Within rSCAN, Br3Cl3Cs2Sn (Fmm2) is found to have an energy of mixing from Cs2SnCl6 and Cs2SnBr6 in the Fm-3m structure of 4.602 meV/atom.